First-principles data

PBEsol gives Ba2ZrTiO6 (space group No. 25) (starting from the Pm structure) a relative total energy (Pmm2 phase taken as zero) of 0.00 meV/atom.
PBE predicts that BaSrZr2O6 (space group P4/mmm) has a relative total energy (Pmm2 phase taken as zero) of 0.60 meV/atom.
LDA predicts that rocksalt SiC (space group No. 225) (remark: doubtful: it includes the strain energy of another functional's geometry) has a relative total energy (Pmm2 phase taken as zero) of -401.7 meV/atom.
MACE-MPA-0+D3(BJ) (machine-learned potential) gives Pb2ZrHfO6 (space group No. 6) a relative total energy (Pmm2 phase taken as zero) of -4.88 meV/atom.
rigid-ion Morse (force field) predicts that Sr2ZrSnO6 (space group No. 87) (remark: doubtful) has a relative total energy (Pmm2 phase taken as zero) of -12.60 meV/atom.
PW91 gives ordered SnS0.5Se0.5 (space group No. 166) (remark: doubtful: it includes the strain energy of another functional's geometry) a relative total energy (Pmm2 phase taken as zero) of -5.43 meV/atom.
PBEsol predicts that Sr2SnPbO6 (space group No. 87) has a relative total energy (Pmm2 phase taken as zero) of -70.21 meV/atom.
PBEsol predicts that Nb2O5 (space group No. 10) has a relative total energy (Pmm2 phase taken as zero) of -25.28 meV/atom.
MACE-MPA-0 (machine-learned potential) predicts that FeCo3 (space group No. 123) has a relative total energy (Pmm2 phase taken as zero) of 5.69 meV/atom.
MS2 predicts that ordered PbS0.25Se0.75 (space group No. 123) (remark: doubtful: it includes the strain energy of another functional's geometry) has a relative total energy (Pmm2 phase taken as zero) of 0.06 meV/atom.
MACE-MPA-0 (machine-learned potential) predicts that MoRe3 (space group No. 187) has a relative total energy (Pmm2 phase taken as zero) of -1.93 meV/atom.
PBEsol predicts that Pb2ZrTiO6 (space group No. 160) has a relative total energy (Pmm2 phase taken as zero) of -2.65 meV/atom.
PBEsol gives ordered PbS0.5Se0.5 (space group No. 166) a relative total energy (Pmm2 phase taken as zero) of -8.72 meV/atom.
MACE-MPA-0 (machine-learned potential) predicts that Ta2O5 (space group No. 59) (remark: doubtful) has a relative total energy (Pmm2 phase taken as zero) of -42.09 meV/atom.
PET-MAD-S 1.6 (machine-learned potential) gives TiMo (space group No. 166) (remark: doubtful: it relaxed to a cell whose proportions differ from the given one's by over 8%) a relative total energy (Pmm2 phase taken as zero) of 295.2 meV/atom.
MACE-MPA-0 (machine-learned potential) predicts that TiNbN2 (space group No. 123) has a relative total energy (Pmm2 phase taken as zero) of -91.26 meV/atom.
SevenNet-0 (machine-learned potential) predicts that Sr2ZrTiO6 (space group No. 87) has a relative total energy (Pmm2 phase taken as zero) of -23.59 meV/atom.
LDA gives beta-CoAl (remark: doubtful: it includes the strain energy of another functional's geometry) a relative total energy (Pmm2 phase taken as zero) of -359.1 meV/atom.
PBEsol gives ordered Mg0.5Zn0.5O (space group No. 166) a relative total energy (Pmm2 phase taken as zero) of 2.49 meV/atom.
PW91 gives Fe4STe3 (space group P4mm) (remark: doubtful: it includes the strain energy of another functional's geometry) a relative total energy (Pmm2 phase taken as zero) of -7.07 meV/atom.
PET-OMat-S (machine-learned potential) predicts that Au3Sb (space group No. 187) has a relative total energy (Pmm2 phase taken as zero) of 82.46 meV/atom.
PBEsol+U gives Sn2ZrTiO6 (space group R3m) (remark: doubtful: it includes the strain energy of another functional's geometry) a relative total energy (Pmm2 phase taken as zero) of -6.17 meV/atom.
rVV10 predicts that Pb2SnTiS6 (space group No. 225) has a relative total energy (Pmm2 phase taken as zero) of 189.8 meV/atom.
SevenNet-l3i5 (machine-learned potential) gives Pb2SnTiO6 (space group No. 160) a relative total energy (Pmm2 phase taken as zero) of 8.45 meV/atom.